| Compound | Case | Functional | Remark | Reduction of the lattice thermal conductivity at 300 K [%] | Added thermal resistivity at 300 K [m K/kW] |
|---|---|---|---|---|---|
| zinc-blende GaP | Sb atom occupying a P lattice site (Sb_{P}), neutral defects at 1e20 cm⁻³ | r2SCAN + T-matrix and Boltzmann transport | this method missed its lab check | 60 | 14 |